DFT results

With transition-state theory on rev-vdW-DF2//r²SCAN+rVV10, we obtain for the reaction Hf(NMe2)4 → Hf(NMe2)3* + NMe2* (Hf(NMe2)4 = tetrakis(dimethylamido)hafnium) at a full inhibitor layer of butyltrihydroxysilane (bound by Si(nBu)(OH)3 → SiC4H11O3* + ½ H2; 5.4 per nm²) on clean (110) facet of W (surface cell area 1.48 nm², p = 10 Pa) (remark: not checked against measurements; a surface atom is drawn up, over an unknown barrier; from a constrained structure, not a true saddle; its electronic state is in doubt; with estimated vibrations) a log10 of the rate constant of the reaction from the adsorbed state in s⁻¹ (250 °C) of -118.7.
Calculations on the reaction Hf(OtBu)4 → C16H35HfO4* + H* (by C-H scission, with the H going to the surface's N; Hf(OtBu)4 = tetrakis(tert-butoxo)hafnium) on bare TiN(100) (1.78 nm² cell, gas at 10 Pa) with transition-state theory on optB88-vdW//r²SCAN+rVV10 (remark: r2SCAN+rVV10 missed its lab check on sticking probabilities) yield a log10 of the rate constant of the reaction from the adsorbed state in s⁻¹ (250 °C) of 0.4.